Simulation summary

Task: estimate the ωB97M-V//ωB97X-D3(BJ) result for the gas-phase dissociation Mn(EtCp)(OH)⁻ → Mn(EtCp)⁻ + OH (remark: not checked against measurements; spin-contaminated).
Answer: D(0 K) 3.90 eV

Q: What does ωB97M-V//ωB97X-D3(BJ) give for the gas-phase dissociation Nb(iPr)Cl4⁺ → NbCl4⁺ + iPr (remark: not checked against measurements)?
A: The D(0 K) is 0.81 eV.

Task: estimate the ωB97M-V//ωB97X-D3(BJ) result for the gas-phase dissociation La(vinyl)3⁺ (rearranged) → La(vinyl)2 + C2H3⁺ (remark: not checked against measurements).
Answer: D(0 K) 7.21 eV

Q: What does ωB97M-V//ωB97X-D3(BJ) give for the gas-phase dissociation LaCl3(py)⁺ → LaCl3 + pyridine⁺ (py: pyridine) (remark: not checked against measurements)?
A: The D(0 K) is 1.10 eV.

Task: estimate the ωB97M-V//ωB97X-D3(BJ) result for the gas-phase dissociation P(OH)(OiPr)2⁺ → P(OH)(OiPr) + OiPr⁺ (rearranged) (remark: not checked against measurements).
Answer: D(0 K) 1.66 eV

Q: What does ωB97M-V//ωB97X-D3(BJ) give for the gas-phase dissociation CoCp(CO)(N2)⁻ (in loosely held pieces) → Co(CO)(N2) + Cp⁻ (remark: not checked against measurements; the double hybrid and the other functionals disagree; spin-contaminated)?
A: The D(0 K) is 1.98 eV.

Task: estimate the ωB97M-V//ωB97X-D3(BJ) result for the gas-phase dissociation MoCl5(NiPr2)⁺ (rearranged) → MoCl4(NiPr2) + Cl⁺ (remark: not checked against measurements; the ion is at best metastable).
Answer: D(0 K) 5.58 eV

Q: What does ωB97M-V//ωB97X-D3(BJ) give for the gas-phase dissociation MoO2Cl2(thf)⁻ (in loosely held pieces) → MoO2Cl2⁻ + THF (thf: tetrahydrofuran) (remark: not checked against measurements)?
A: The D(0 K) is 0.34 eV.